formula	symmetry	system	measured	method	remark	result
yttrium scandium nitride (Y2Sc3N5)	#71	(0 1 0)-oriented surface, film thickness 4.7 Å	-	DFT (r2SCAN)	-	IP 3.1 eV
Na4H3F	#123	(1 1 0)-oriented surface, film thickness 4.8 Å	-	MACE-MPA-0 (machine-learned potential)	-	surface energy σ 0.3 J m⁻²
Pb2MoWO8	I-4	-	-	DFT (PBE)	-	longitudinal acoustic velocity (polycrystalline average) 3.627 km s⁻¹; isotropic aggregate VS 1.775 km s⁻¹; Debye temperature from elastic wave velocities 237.4 K
VCrBr3Cl3	-	nanosheet	-	DFT (PBE)	doubtful	electron affinity (EA) 5.5 eV
B3 aluminum arsenide	-	(1 1 0)-oriented surface, film thickness 18.1 Å	AlAs (F-43m): ionisation energy = 6 eV	HSE06@PBE	-	IP 5.7 eV
Si2CN4	#41	(1 0 0)-oriented surface, film thickness 11.1 Å	-	PBE+D3	-	electron affinity (EA) 3.0 eV
hcp Ru	P63/mmc	neutral Ru vacancy, 36-atom cell, from the pure elements	-	PET-OMAD-S (machine-learned potential)	-	formation enthalpy 3.0 eV
delta-Ni2Al3	P-3m1	(10-10) surface, 10.5 Å film	-	DFT (PBE)	-	surface energy σ 2.2 J m⁻²
rutile zinc fluoride	#136	-	-	DFT (PBEsol)	-	ε(0) 8
3C-silicon carbide	#216	(1 1 0)-oriented surface, 7.7 Å film with H-terminated surfaces	-	HSE06@PBE	-	electron affinity (EA) 2.7 eV
fcc copper	-	(0 0 1)-oriented surface, film thickness 19.6 Å	-	WC	-	density of electronic states g(E) within roughly 0.2 eV on either side of the Fermi level 0.324 states/eV per atom
HfZrSi2O8	#119	-	-	DFT (PBEsol)	doubtful: it includes the strain energy of another functional's geometry	formation enthalpy -3.3 eV atom⁻¹
palladium nickel silicide (PdNiSi4)	#166	neutral Si-on-Pd antisite defect (Si_Pd), periodic cell with 24 atoms	-	DFT (PBEsol)	-	density of electronic states g(E) within roughly 0.4 eV on either side of the Fermi level 0.318 states/eV per atom
magnesium cadmium zinc oxide (MgCdZnO3)	#156	(11-20)-oriented surface, film thickness 10.0 Å	-	DFT (PBE)	-	electron affinity (EA) 4.4 eV
InGaNAs	#156	(11-20)-oriented surface, film thickness 7.4 Å	-	DFT (PBE)	-	IP 4.7 eV
GeSi2N4	#6	neutral vacancy on the Ge sublattice (V_Ge) (site 2 of 2), periodic cell with 28 atoms	-	DFT (PBE)	-	mean radial displacement of the defect's first coordination shell (positive outward) 0.030 Å; maximum atomic displacement in the host lattice 0.187 Å